First-principles data

rhombohedral KPb2SbTe4 (space group No. 160) / r²SCAN+rVV10 / static dielectric constant 70
tetragonal BaCl2 (barium dichloride) (space group No. 129) / r²SCAN / static dielectric constant 15 [measured: BaCl2 (Pnma): static permittivity = 9.81 (298 K)]
Hg2SnBr6 (space group C2/m) / r²SCAN+rVV10 / static dielectric constant 43
monoclinic ZrSn2S6 (space group No. 12) / r²SCAN / static dielectric constant 23
rhombohedral TeO3 (tellurium(VI) oxide) (space group No. 167) / r²SCAN+rVV10 / static dielectric constant 13
triclinic K3ReO2(CN)4 (space group No. 2) / r²SCAN+rVV10 / static dielectric constant 5
orthorhombic Pb3UO6 (space group No. 62) / r²SCAN / static dielectric constant 32
Na2HgSe2 (space group Ibam) / r²SCAN+rVV10 / static dielectric constant 19